C15 Cr₂Ti, vanadium dopant on a Ti site, 1 out of 8
functional: SevenNet-l3i5 (machine-learned potential)
energy of substitution: 0.49 eV

Ca₂CdN₂ (I4/mmm)
functional: PBEsol+D3(BJ)
theoretical band gap Eg: 0.00 eV